First-principles data

| compound | symmetry | method | result |
|---|---|---|---|
| orthorhombic CuNaKAs | #40 | HSE06 | mean distance from K to its 15 nearest neighbours 3.522 Å |
| monoclinic Ag$_{2}$KCs$_{3}$Sb$_{2}$ | #6 | HSE06 | mean distance from K to its 15 nearest neighbours 4.186 Å; mean distance from Cs to its 15 nearest neighbours 4.170 Å |